r²SCAN predicts that Cu9S8 (Fm-3m) has a unscreened plasma energy of free electrons of 3.23 eV, a lowest plasmon of 19.53 eV, a plasmonic quality −ε1/ε2 at 633 nm of 0.70, a sunlight absorbed by an opaque piece of 41 %, a daylight through a 10 nm film of 70 % and a mean interband ε2 from 800 to 2500 nm of 15.
r²SCAN gives Ga<sub>2</sub>RuSc<sub>6</sub> (P-62m) a unscreened plasma energy of free electrons of 2.31 eV, a least unscreened plasma energy over polarisations of 1.34 eV, a lowest plasmon of 13.69 eV, a plasmonic quality −ε1/ε2 at 633 nm of 0.09, a sunlight absorbed by an opaque piece of 45 % and a daylight through a 10 nm film of 37 %.
r²SCAN gives HgMgSc<sub>2</sub> (Fm-3m) a unscreened plasma energy of free electrons of 2.28 eV, a lowest plasmon of 11.84 eV, a sunlight absorbed by an opaque piece of 48 %, a daylight through a 10 nm film of 33 % and a mean interband ε2 from 800 to 2500 nm of 30.
r²SCAN predicts that Y4ZnN2S (P-6m2) has a unscreened plasma energy of free electrons of 2.52 eV, a least unscreened plasma energy over polarisations of 0.78 eV, a lowest plasmon of 13.67 eV, a sunlight absorbed by an opaque piece of 57 %, a daylight through a 10 nm film of 54 % and a width of hyperbolic range of 0.09 eV.